We ran MACE-MPA-0 (machine-learned potential) on Cr6RuIrN2 (P4/mmm) (+3% biaxial strain in the (001) plane) and found that its strain energy is 24.34 meV per atom and its average in-plane normal stress (+ tensile, − compressive) is 10.64 GPa. We ran r2SCAN on ordered Hf0.25Zr0.5Ti0.25O2 (C222) (+3% (001) biaxial strain, out-of-plane dimension fixed) and found that its strain energy is 27.44 meV per atom and its average in-plane normal stress (+ tensile, − compressive) is 10.72 GPa. When zinc-blende CdTe (F-43m) (-1.5% uniaxial strain along [111]) is calculated with PBE, the strain energy is 1.215 meV per atom and the uniaxial stress σ (positive in tension) is -0.706 GPa. We ran PET-OMat-S (machine-learned potential) on Ga3PAs2 (P3m1) ([1-100], [0001] shear strain component = +3.38%) and found that its strain energy is 2.962 meV per atom and its stress in shear is 1.256 GPa. When LaYSc2O6 (P-3m1) ([11-20], [0001] shear strain component = +1.8%) is calculated with MACE-MPA-0+D3(BJ) (machine-learned potential), the strain energy is 1.152 meV per atom and the stress in shear is 1.438 GPa. When Fe2Co2PtNi3 (Pmm2) (-0.8% uniaxial deformation along [100]) is calculated with SevenNet-0 (machine-learned potential), the strain energy is 0.138 meV per atom and the uniaxial stress σ (positive in tension) is -0.473 GPa. We ran rigid-ion Morse (force field) on Al2ZrO5 (Cmcm) (+2% biaxial strain in the (001) plane) and found that its strain energy is 9.227 meV per atom and its average in-plane normal stress (+ tensile, − compressive) is 6.397 GPa. We ran PET-OMAD-S (machine-learned potential) on ordered Ge0.9375Si0.0625 (P3m1) ((0001)-plane biaxial strain: +2.4%) and found that its strain energy is 11.16 meV per atom and its average in-plane normal stress (+ tensile, − compressive) is 3.170 GPa. When SiS2-type BeBr2 (+3% uniaxial deformation along [001]) is calculated with PET-MAD-S 1.6+D3(BJ) (machine-learned potential), the strain energy is 3.701 meV per atom and the uniaxial stress σ (positive in tension) is 1.541 GPa. When cubic SrTiO3 (Pm-3m) (-0.8% uniaxial strain along [110]) is calculated with PET-MAD-S 1.6 (machine-learned potential), the strain energy is 0.675 meV per atom and the uniaxial stress σ (positive in tension) is -2.282 GPa. We ran PBE+D3(BJ) on ordered PtTe0.5Se1.5 (P2/m) ((001)-plane biaxial strain: +2%) and found that its strain energy is 9.159 meV per atom and its average in-plane normal stress (+ tensile, − compressive) is 3.497 GPa. When GaN (+3% (0001) biaxial strain, out-of-plane dimension fixed) is calculated with Tersoff (force field), the strain energy is 29.95 meV per atom and the average in-plane normal stress (+ tensile, − compressive) is 13.14 GPa. When CaLa2TiO6 (P2_1/c) (-0.75% uniaxial deformation along [010]) is calculated with MACE-MPA-0 (machine-learned potential), the strain energy is 0.360 meV per atom and the uniaxial stress σ (positive in tension) is -1.109 GPa. We ran GFN1-xTB (tight binding) on W2MoS6 (P3m1) (-3% biaxial strain in the (0001) plane) (remark: doubtful: it relaxed to a cell whose proportions differ from the given one's by over 8%) and found that its strain energy is 22.76 meV per atom and its average in-plane normal stress (+ tensile, − compressive) is -7.522 GPa. We ran SevenNet-l3i5+D3(BJ) (machine-learned potential) on ordered In0.5Al0.5P0.5Sb0.5 (Pmm2) ((010)-plane biaxial strain: -1.5%) and found that its strain energy is 4.259 meV per atom and its average in-plane normal stress (+ tensile, − compressive) is -1.675 GPa. When ordered Cd0.5Zn0.5S (P3m1) ((0001)-plane biaxial strain: +3%) is calculated with Stillinger-Weber (force field), the strain energy is 18.58 meV per atom and the average in-plane normal stress (+ tensile, − compressive) is 4.342 GPa.